DFT results

We ran r2SCAN0 on Lu2HgTe4 (Fd-3m) and found that its ΔHf is -1.30 eV/atom.
When KBaPS4 (Pnma) is calculated with diffusion Monte Carlo on cohesion (with LDA's fixed nodes), the diffusion Monte Carlo cohesive energy is 3.95 eV/atom.
We ran r2SCAN meta-GGA on a Nb4V2Si5(001) slab (Ibam) and found that its surface energy per unit area is 2.26 J m-2.
We ran r2SCAN+rVV10 on Ba2InSbS5 (Pnma) and found that its cell volume per atom is 27.9 Å3/atom.
We ran r2SCAN+D4 on NiAs-type ScTe (P63/mmc) and found that its net magnetization is 0.00 μB/atom.
When Mn6NiPdN2 (P4/mmm) is calculated with r2SCAN meta-GGA, the computed energy gap is 0.00 eV.
When NiSbAs (Pmn21) is calculated with r2SCAN+DMFT at 600 K with a fixed double counting, paramagnetic, the charge gap of the paramagnetic DMFT solution is 0.0 eV, the DFT+DMFT mass enhancement factor is 1.11, the electronic specific heat coefficient γ per formula unit from dynamical mean-field theory is 3.5 mJ/(mol K²), the largest DMFT instantaneous on-site magnetic moment (z component) is 1.01 μB and the maximum single-axis long-lived local moment of the paramagnetic phase from DMFT is 0.05 μB.
When Ag2PdO2 (Immm) is calculated with r2SCAN+rVV10, the ρ_calc is 8.79 g/cc, the formation energy with respect to competing phases is 30 meV atom⁻¹ and the crystal binding energy relative to isolated atoms is 3.62 eV/atom.
When TiIrZn (Pnma) is calculated with r2SCAN meta-GGA, the computed energy gap is 0.00 eV.
When 4H-ZnS (P63mc) is calculated with r2SCAN meta-GGA, the bulk modulus K is 78 GPa. As measured, ZnS (β, F-43m) has a bulk modulus of 76.6 GPa.
We ran r2SCAN meta-GGA on Zr3AsTe3 (P21/m) and found that its cell volume per atom is 26.4 Å3/atom.
We ran HSE06 hybrid DFT on Sr7Zr(BO3)6 (R-3) and found that its computed energy gap is 5.86 eV.